Calculated properties

Sb diffusion along the [1-100] symmetric tilt boundary with a (11-21) boundary plane in hcp Ru by DFT (r2SCAN) (remark: this method missed its lab check) => segregation energy, E_seg, with respect to the most stable bulk site in Ru (negative for attraction) -0.57 eV
cubic ordered Ga0.875Al0.125As (space group F-43m, cubic), Sb replacing Al (SbAl), chemically ordered alloy by DD-RSH-CAM (remark: spin-orbit coupling matters here, and is left out) => trap level E_t − E_v (2+/+) 0.89 eV, trap depth E_c − E_t (2+/+) 0.82 eV, trap level E_t − E_v (+/0) 1.25 eV, donor ionization energy (+/0) 0.46 eV
bare α-Al2O3(1-102), surface Al atom (bonded to 5 O, and to S of the adsorbate; level with the adsorbate-free surface's top heavy atom) beside reacted EtSH (split into C2H5S (on Al) and H (on O)), coverage 0.82 per nm² by PBEsol ΔSCF on r2SCAN+rVV10 geometries (remark: its lab check passed, but had no case like this; its calibration, in a metal, may not carry over; other products may be lower) => E_B(Al 2p3/2) (adsorbate-free surface E_vac = 0, calibrated to one experimental line) 78.71 eV
a-In-Ga-O (cation ratio In:Ga = 1:2), Ga atom (bonded to 4 O; 1.89 Å from the defect) at an O vacancy (charge +2; the missing O was bonded to 3 Ga; nearest metals Ga at 1.9 Å, Ga at 2.1 Å, Ga at 2.4 Å, Ga at 3.1 Å and In at 3.3 Å) by HSE06 on r2SCAN geometries (remark: such values missed their lab check; a learned potential made the glass) => ⁷¹Ga quadrupole coupling C_Q (eQV_zz/h) -15.6 MHz